crystal  system  method  remark  vertical absorption energy for exciting a valence band electron to the defect at charge +1 [eV]
monoclinic HfO<sub>2</sub>  F interstitial (F<sub>i</sub>), net spin 2 μB at charge +1 and 1 μB at charge 0, in a metastable form at charge +1  DD-r2SCAN  the same atoms are lower as another defect; the host also self-traps holes; such values missed their lab check  2.14